Task: estimate the HSE06+D3(BJ) result for AlGaS2 (space group Cm).
Answer: calculated smallest direct gap 2.656 eV, hole mass (harmonic mean over directions) 0.985 m_e, shear modulus (Hill average) 20.28 GPa, Young's modulus (Hill average) 51.04 GPa and Poisson's ratio (Hill average) 0.259

Q: What does HSE give for KNa2Cu3P2 (space group R-3m)?
A: The calculated smallest direct gap is 1.495 eV and the hole mass (harmonic mean over directions) is 0.455 m_e.